Formula & Symmetry & Case & Method & Remark & Computed band gap [eV] \\
\hline
Sc2O & - & (101) film, about 12 Å thick, with Ga for the outermost Sc & HSE & - & 0.00 \\
As₃BGaIn₃P₂ & C2 & - & GGA-PBEsol & doubtful: it relaxed to a cell whose proportions differ from the given one's by over 8% & 0.19 \\
Hf₂MgNi₂ & P4/mbm & - & r²SCAN & - & 0.00 \\
Cu₅Sb & C2/m & (010) slab, 7.5 Å film & HSE & - & 0.00 \\
Ag4Si2SeSTe4 & Cm & - & GGA-PBEsol & - & 0.28 \\
Al₅Fe₄Ir & P4/mmm & (110) slab, 4.1 Å film & HSE & - & 0.00 \\
Ga₄PtRu₃ & R-3m & - & GGA-PBEsol & - & 0.00 \\
InPt₄ & Imma & (001) slab, 20.8 Å film & HISS & - & 0.00 \\
Pb6STe5 & C2/m & - & r2SCANh & - & 1.33 \\
Nb5Mo4Ru & P4/mmm & (110) surface, 9.0 Å film & r2SCAN+SOC & - & 0.00 \\
MgI₂ (magnesium iodide) & R-3m & 2D sheet, 1 layer & HISS & - & 5.07 \\
InPt₂SbSr & P2₁/m & (010) slab, 9.0 Å film & r2SCAN+SOC & - & 0.00 \\